DFT results

- SiO* dissociation to O* and Si* on the Ir(111) surface: harmonic transition-state theory on rev-vdW-DF2 (remark: this method missed its lab check on barriers) log10(k_f/s⁻¹) at 200 °C -1.3, log10(k_f/s⁻¹) at 300 °C 1.1, log10(k_f/s⁻¹) at 400 °C 2.8, log10(k_rev/s⁻¹) at 300 °C, per site at unit coverages 6.2, log10 of the reaction probability per incident gas molecule at 300 °C 0.0
- RuH2(PF3)3* → RuH(PF3)3* + H* step on ruthenium/silicon-terminated CsCl-type RuSi(110): harmonic transition-state theory on RPBE//rev-vdW-DF2 log10(k_f/s⁻¹) at 200 °C 8.3, log10(k_f/s⁻¹) at 300 °C 9.2, log10(k_f/s⁻¹) at 400 °C 9.8, log10(k_rev/s⁻¹) at 300 °C, per site at unit coverages 8.1
- the reaction SiH2I2* → SiH2I* + I* on Si-terminated TaSi2(10-12): harmonic transition-state theory on optB88-vdW//rev-vdW-DF2 (remark: the same calculation in rev-vdW-DF2 missed its lab check on barriers; it probably has a faster way to split) log10(k_f/s⁻¹) at 200 °C 9.3, log10(k_f/s⁻¹) at 300 °C 9.8, log10(k_f/s⁻¹) at 400 °C 10.1, log10 of the reaction probability per incident gas molecule at 300 °C 0.0
- surface step Al(C2H5)3Cl* + RuCl3* → Al(C2H5)2Cl* + Ru(C2H5)Cl3* on the aluminum-terminated (100) face of RuAl: harmonic transition-state theory on r2SCAN+rVV10//rev-vdW-DF2 (remark: the same calculation in rev-vdW-DF2 missed its lab check on barriers; a pose with a barely broken bond is lower; a bond is so stretched that an adsorbate may be little more than its pieces; close to its periodic image, so may depend on the cell's size; the barrier may be far too high, as the path may not begin at the reactant's lowest pose; only an estimate, as no saddle converged) log10 of the forward rate constant in s⁻¹ at 200 °C, per site at unit coverages 1.7, log10 of the forward rate constant in s⁻¹ at 300 °C, per site at unit coverages 3.1, log10 of the forward rate constant in s⁻¹ at 400 °C, per site at unit coverages 4.2